When Y2NpPuO8 (P-1) is calculated with r2SCAN+U, the Y 4d PDOS per atom integrated over occupied states is 1.1, the occupied Y 4d band center relative to the valence band maximum is -3.38 eV, the Np 6d PDOS per atom integrated over occupied states is 1.5, the occupied Np 6d band center relative to the valence band maximum is -4.04 eV, the Np 5f PDOS per atom integrated over occupied states is 3.6 and the occupied Np 5f band center relative to the valence band maximum is -1.60 eV.